Calculations on a (110) slab of CuPdHf4 [P4/mmm] (4.5 Å thick layer) with r2SCAN+D3(BJ)-ATM yield a mean density of states in a window of roughly ±0.2 eV centred on EF of 1.162 states/eV per atom.
Calculations on a (10-10) slab of rhombohedral Po (5.5 Å thick layer) with TASK yield a mean density of states in a window of roughly ±0.2 eV centred on EF of 0.184 states/eV per atom.
Calculations on a (100) slab of VNb5 [C2/m] (14.5 Å thick layer) with DFT-r2SCAN yield a mean density of states in a window of roughly ±0.2 eV centred on EF of 1.179 states/eV per atom.
With SOGGA, we obtain for the (11-20) surface of Zr4CuC2N [R-3m] (4.9 Å film) a mean density of states in a window of roughly ±0.2 eV centred on EF of 0.541 states/eV per atom.
With DFT-HSE06, we obtain for a (101) slab of Al4Mo2Sc [I4/mmm] (16.5 Å thick layer) a mean density of states in a window of roughly ±0.2 eV centred on EF of 0.312 states/eV per atom.
With MVS, we obtain for a (110) slab of FeN4 [P-1] (3.6 Å thick layer) a mean density of states in a window of roughly ±0.2 eV centred on EF of 0.166 states/eV per atom, a spin polarization near the Fermi level of -99.94 % and a maximum site-projected spin moment of 2.848 Bohr magnetons.
With TM, we obtain for a (110) slab of Al4PdSi [I4_1/amd] (4.2 Å thick layer) a mean density of states in a window of roughly ±0.2 eV centred on EF of 0.420 states/eV per atom.
With r2SCAN+rVV10, we obtain for the (100) surface of Ni4Au2Sn7 [C2/m] (13.2 Å film) a mean density of states in a window of roughly ±0.2 eV centred on EF of 0.437 states/eV per atom.
Calculations on a (101) slab of Zn5Sc4Ca [P4/mmm] (13.2 Å thick layer) with DFT-r2SCAN yield a mean density of states in a window of roughly ±0.2 eV centred on EF of 0.848 states/eV per atom.
With DFT-r2SCAN, we obtain for the (110) surface of TaRh4Al5 [P4/mmm] (4.2 Å film) (remark: doubtful) a mean density of states in a window of roughly ±0.2 eV centred on EF of 0.492 states/eV per atom.
Calculations on the (11-20) surface of ScZrPSe [R3m] (9.2 Å film) with r2SCAN+rVV10 yield a mean density of states in a window of roughly ±0.2 eV centred on EF of 0.577 states/eV per atom.
Calculations on a (11-20) slab of Zn2CaSrSi2 [P-3m1] (6.3 Å thick layer) with DFT-r2SCAN yield a mean density of states in a window of roughly ±0.2 eV centred on EF of 0.426 states/eV per atom.
With AM05, we obtain for the (110) surface of WNi3Zn2 [P4/mmm] (11.3 Å film) a mean density of states in a window of roughly ±0.2 eV centred on EF of 0.597 states/eV per atom.
With r2SCAN+rVV10, we obtain for the (10-10) surface of NbPdSi [P-62m] (14.8 Å film) a mean density of states in a window of roughly ±0.2 eV centred on EF of 0.639 states/eV per atom.
Calculations on the (100) surface of HfNb2B4 [Immm] (7.9 Å film) with r2SCAN+SOC yield a mean density of states in a window of roughly ±0.2 eV centred on EF of 0.274 states/eV per atom.
Calculations on Al2VHf3C2 [P3m1] with DFT-r2SCAN yield a mean density of states in a window of roughly ±0.2 eV centred on EF of 0.423 states/eV per atom.